Calculated properties

alpha-aluminium oxide, (Zn$_{\mathrm{Al}}$–Zn$_{\mathrm{Al}}$) defect complex, charge state 0, S = 1, approximately C$_{i}$ symmetry by PBEsol on HSE06 geometries (remark: HSE06, which gave the structure, may spread the hole too far) -> total spin population on the Al atoms 0.00 electrons, total spin population on the O atoms 1.76 electrons, total spin population on the Zn atoms 0.24 electrons